Crystal  System  Functional  Remark  Lowest principal value of the defect elastic dipole, q = -2, Fermi energy at the valence-band maximum (expansion positive) [eV]  Elastic dipole tensor, middle principal component, q = -2, E_F at VBM, positive if the defect expands the lattice [eV]  Maximum eigenvalue of the elastic dipole tensor P_ij for q = -2 and E_F = E_VBM (positive = expansive) [eV]
monoclinic hafnium(IV) oxide  pair made of Ca incorporated on the Hf sublattice and an O vacancy, most stable configuration of each charge state  DFT (r2SCAN)  not checked against measurements  3.5  6.5  15.7